When B diffusion along the Σ3(112)[1-10] symmetric tilt GB in bcc W is calculated with DFT (r2SCAN) (remark: this method missed its lab check), the energy of the interstitial B above the most stable state of B there is 0.00 eV.